With HSE06, we obtain for HfO4Zr (space group I-4m2) (at 7.5 GPa) a calculated smallest direct gap of 5.802 eV.
With PET-OMAD-S (machine-learned potential), we obtain for Br3Ca3P (space group Pm-3m) a lowest optical phonon at the zone centre (negative if imaginary) of 39.01 cm⁻¹.
With PBEsol, we obtain for Ge5S3Te2 (space group C2/m) a shear modulus (Hill average) of 42.82 GPa, a Young's modulus (Hill average) of 102.8 GPa, a Poisson's ratio (Hill average) of 0.201, a longitudinal speed of sound in a polycrystal of 4.576 km/s, a transverse speed of sound in a polycrystal of 2.800 km/s and an elastic Debye temperature of 329.9 K.
Calculations on Fe2Mg3MnPt6 (space group Cmmm) with r²SCAN+rVV10 (remark: not the ground state) yield a volume of 14.8 Å³ per atom.
Calculations on Rb2TaCl3F (space group Immm) with MACE-MPA-0 (machine-learned potential) (remark: doubtful: it relaxed to a cell whose proportions differ from the given one's by over 8%; without LO-TO splitting) yield a highest zone-center phonon of 326 cm⁻¹.
With HSE06, we obtain for BaMgO6SrW (space group F-43m) (at 2.5 GPa) a calculated smallest direct gap of 4.450 eV.
With r2SCAN, we obtain for InAl2BAs4 (space group Amm2) a calculated band gap of 0.31 eV.
With r2SCAN, we obtain for PdV2 (space group P4/nmm) a lowest optical phonon at the zone centre (negative if imaginary) of 83.34 cm⁻¹.